{"compound": "Ti3Mo5", "space_group": "P-4m2", "method": "DFT (PBEsol)", "near-Fermi-level density of states (DOS, window half-width ≈ 0.2 eV) [states/eV per atom]": 1.163, "G_Hill [GPa]": 53.62, "Young's modulus E in the Hill approximation [GPa]": 148.2, "c11 [GPa]": 285.7, "c12 [GPa]": 196.0, "c13 [GPa]": 151.9}
{"compound": "Ru₃IrGeSi₃", "space_group": "#146", "method": "DFT (PBEsol)", "near-Fermi-level density of states (DOS, window half-width ≈ 0.2 eV) [states/eV per atom]": 0.633}
{"compound": "CaZn₃Ga", "space_group": "#107", "method": "HISS+SOC", "near-Fermi-level density of states (DOS, window half-width ≈ 0.2 eV) [states/eV per atom]": 0.312}
{"compound": "Sr₃InO", "space_group": "#221", "method": "DFT (PBEsol)", "near-Fermi-level density of states (DOS, window half-width ≈ 0.2 eV) [states/eV per atom]": 0.978, "G_Hill [GPa]": 17.72, "Young's modulus E in the Hill approximation [GPa]": 46.68, "c11 [GPa]": 51.08, "c12 [GPa]": 38.38, "c44 [GPa]": 34.14}
{"compound": "YMnSi", "space_group": "#129", "system": "at the lattice parameters of LaMnSi", "method": "DFT-LDA", "near-Fermi-level density of states (DOS, window half-width ≈ 0.2 eV) [states/eV per atom]": 0.735, "DOS spin polarization near EF [%]": -53.90, "max. atomic spin moment ms [μB]": 1.993}
{"compound": "HfPd₆In", "space_group": "#123", "method": "DFT (PBEsol)", "near-Fermi-level density of states (DOS, window half-width ≈ 0.2 eV) [states/eV per atom]": 0.408, "G_Hill [GPa]": 74.07, "Young's modulus E in the Hill approximation [GPa]": 196.0, "c11 [GPa]": 250.0, "c12 [GPa]": 155.0, "c13 [GPa]": 152.2}
{"compound": "Ca₂Rh₃As", "space_group": "#166", "system": "biaxially strained by -1% in the (0001) plane", "method": "HSE12s", "near-Fermi-level density of states (DOS, window half-width ≈ 0.2 eV) [states/eV per atom]": 0.361, "E_strained − E_unstrained [meV atom⁻¹]": 2.179, "mean biaxial stress (tension positive) [GPa]": -2.236}
{"compound": "W2PtAg", "space_group": "Amm2", "method": "HSE06 hybrid DFT", "near-Fermi-level density of states (DOS, window half-width ≈ 0.2 eV) [states/eV per atom]": 0.658}
{"compound": "Co2ZrGe2", "space_group": "I4/mmm", "method": "HSE06 hybrid DFT", "near-Fermi-level density of states (DOS, window half-width ≈ 0.2 eV) [states/eV per atom]": 0.328, "G_Hill [GPa]": 102.9, "Young's modulus E in the Hill approximation [GPa]": 259.9, "c11 [GPa]": 299.2, "c12 [GPa]": 124.9, "c13 [GPa]": 119.8}
{"compound": "Sc₂Pb", "space_group": "#194", "method": "HSE06 hybrid DFT", "near-Fermi-level density of states (DOS, window half-width ≈ 0.2 eV) [states/eV per atom]": 1.177}
{"compound": "Sn₂NbS₃Se₃", "space_group": "#156", "system": "at 2 GPa", "method": "rVV10", "near-Fermi-level density of states (DOS, window half-width ≈ 0.2 eV) [states/eV per atom]": 0.321}
{"compound": "Co₃AgC", "space_group": "#221", "method": "DFT-LDA", "near-Fermi-level density of states (DOS, window half-width ≈ 0.2 eV) [states/eV per atom]": 1.355, "DOS spin polarization near EF [%]": -77.43, "max. atomic spin moment ms [μB]": 0.712}
{"compound": "RhCu₂Al₄", "space_group": "#65", "method": "r2SCAN meta-GGA", "near-Fermi-level density of states (DOS, window half-width ≈ 0.2 eV) [states/eV per atom]": 0.228}
{"compound": "ScPd₂Zn", "space_group": "#123", "method": "HSE06 hybrid DFT", "near-Fermi-level density of states (DOS, window half-width ≈ 0.2 eV) [states/eV per atom]": 0.469, "Fermi velocity averaged over the Fermi surface [10⁵ m/s]": 4.922}
{"compound": "TiZr₄", "space_group": "#166", "method": "DFT-LDA", "near-Fermi-level density of states (DOS, window half-width ≈ 0.2 eV) [states/eV per atom]": 1.716}
{"compound": "PtRh₂", "space_group": "#139", "method": "HSE12+SOC", "near-Fermi-level density of states (DOS, window half-width ≈ 0.2 eV) [states/eV per atom]": 0.890, "Fermi velocity averaged over the Fermi surface [10⁵ m/s]": 5.825}
{"compound": "Mg₂NiAg₃", "space_group": "#166", "system": "at the lattice parameters of Mg₂NiCu₃", "method": "TM", "near-Fermi-level density of states (DOS, window half-width ≈ 0.2 eV) [states/eV per atom]": 0.360}
{"compound": "NbCo₃Al₂", "space_group": "#123", "system": "at 10 GPa", "method": "HSE06 hybrid DFT", "near-Fermi-level density of states (DOS, window half-width ≈ 0.2 eV) [states/eV per atom]": 0.300}
{"compound": "AlB2-type tantalum diboride", "system": "-3% [112̄0] uniaxial strain", "method": "HSE06 hybrid DFT", "near-Fermi-level density of states (DOS, window half-width ≈ 0.2 eV) [states/eV per atom]": 0.281, "Fermi velocity averaged over the Fermi surface [10⁵ m/s]": 10.37, "E_strained − E_unstrained [meV atom⁻¹]": 15.65, "σ (uniaxial, tension positive) [GPa]": -18.83}
{"compound": "BaLaAl₂Ge₂", "space_group": "#164", "method": "DFT-LDA", "near-Fermi-level density of states (DOS, window half-width ≈ 0.2 eV) [states/eV per atom]": 0.458}
{"compound": "Hf₂Ru₆C", "space_group": "#225", "method": "DFT (PBEsol)", "near-Fermi-level density of states (DOS, window half-width ≈ 0.2 eV) [states/eV per atom]": 0.992, "G_Hill [GPa]": 129.8, "Young's modulus E in the Hill approximation [GPa]": 336.6, "c11 [GPa]": 403.7, "c12 [GPa]": 211.7, "c44 [GPa]": 158.8}
{"compound": "Sr₂IrBiO₆", "space_group": "#2", "method": "DFT-LDA", "remark": "not the ground state", "near-Fermi-level density of states (DOS, window half-width ≈ 0.2 eV) [states/eV per atom]": 0.615, "DOS spin polarization near EF [%]": -15.22, "max. atomic spin moment ms [μB]": 0.435}
{"compound": "Nb", "space_group": "Im-3m", "system": "+2% biaxial strain in the (001) plane, other dimensions held", "method": "vdW-DF-cx", "near-Fermi-level density of states (DOS, window half-width ≈ 0.2 eV) [states/eV per atom]": 1.602, "Fermi velocity averaged over the Fermi surface [10⁵ m/s]": 5.346, "E_strained − E_unstrained [meV atom⁻¹]": 18.34, "mean biaxial stress (tension positive) [GPa]": 7.380}
{"compound": "Cu₃PSe₄ (copper selenophosphate)", "space_group": "#215", "method": "AM05+SOC", "near-Fermi-level density of states (DOS, window half-width ≈ 0.2 eV) [states/eV per atom]": 0.359}